DFT results

Compound	Case	Method	C-Si bond length in the transition state (breaking bond) [angstrom]	ν_imag of the transition state (magnitude, slab frozen) [cm-1]	Total net Bader charge of the adsorbed species in the TS geometry [e]	ZPE correction to the forward barrier [eV]
the reaction SiClCH2CHCH2* → CH2CHCH2* + SiCl* on Co/Si-terminated CoSi2(110)	-	rev-vdW-DF2	2.33	124	-1.17	-0.05
SiH3CH3* → CH3* + SiH3* on CO-precovered (3.4 nm⁻²) Co/Si-terminated CoSi(100)	slab area 1.17 × 10⁻¹⁴ cm² per cell	rev-vdW-DF2	2.38	405	0.03	-0.05
reaction SiCH3* → CH3* + Si* on Ni/Si-terminated NiSi(010) (axes b < a < c)	-	rev-vdW-DF2	2.08	94	-0.02	-0.04